DFT results

We ran G0W0@r2SCAN on alpha-SrSiO3 in C2/c and found that its calculated G₀W₀ gap is 7.88 eV.